Simulation summary

- MoSe2, sheet, two layers, turned 180°, Se over Se: DFT (r2SCAN) E_vac − E_VBM 5.51 eV
- NaAgCl2 in P4/mmm, 1 + 1 superlattice: DFT (r2SCAN) formation energy from the elements -1.36 eV atom⁻¹
- HfBiZn in Pmmn, SL with (m, n) = (2, 2): DFT-PBEsol density of states within about 0.4 eV of the Fermi energy 0.504 states/eV per atom
- ZrWC in P3m1: DFT (r2SCAN) (remark: doubtful: it includes the strain energy of another functional's geometry) formation energy from the elements -0.43 eV atom⁻¹